Simulation summary

Calculations on Ti₂TaGe₂Si₄ in #21 with DFT (r2SCAN) yield a density of states within about 0.2 eV of the Fermi level of 0.283 states/eV per atom.
Calculations on SrCaAl in #129 (lattice fixed to that of SrCaZn) with DFT (r2SCAN) yield a density of states within about 0.2 eV of the Fermi level of 0.965 states/eV per atom.